Calculated properties

At the rev-vdW-DF2 level, TiHfC₂ [R3m] (remark: doubtful) shows a directionally averaged hole effective mass (harmonic mean) of 0.839 m0. According to PBE, Nb₄AsP₃ [C2] has a ΔHf of -0.94 eV/atom. According to r2SCAN, a two-dimensional crystal of W₂MoS₃Se₃ has a calculated Eg (direct) of 1.708 eV. According to PET-MAD-S 1.6 (machine-learned potential), GeSiCSn [P3m1] (+1.6% biaxial strain in the (0001) plane) has a strain energy per atom of 6.334 meV atom⁻¹ and a mean in-plane stress (negative in compression) of 3.359 GPa. At the PBEsol level, MoAl3 [I4/mmm] shows an electronic density of states near the Fermi level (within about 0.2 eV) of 0.761 states/eV per atom and a Fermi velocity averaged over the Fermi surface of 3.113 10⁵ m/s. At the GW (G₀W₀@PBE) level, 2H-SiC [P6₃mc] shows a calculated Eg (direct) of 4.961 eV. Experiment gives SiC (3C, F-43m) a smallest direct gap of 6.0 eV (298 K). At the PBE+U level, NaFeVF₆ [P321] shows a lattice parameter a of 9.242 angstrom and a cell length c of 4.656 angstrom. According to SevenNet-l3i5 (machine-learned potential), InGaCuO₄ [R3m] (-1% uniaxial strain along [0001]) has an average volume per atom of 11.9 Å³/atom.